Within HSE06, Fe2Co3Ge (space group P-3m1) (uniaxial strain ∥ [0001]: -3%, transverse dimensions constant) is found to have a magnetic moment per atom of 1.83 μB per atom. Within AM05, VRuF6 (space group R-3) is found to have a magnetic moment per atom of 0.12 μB per atom.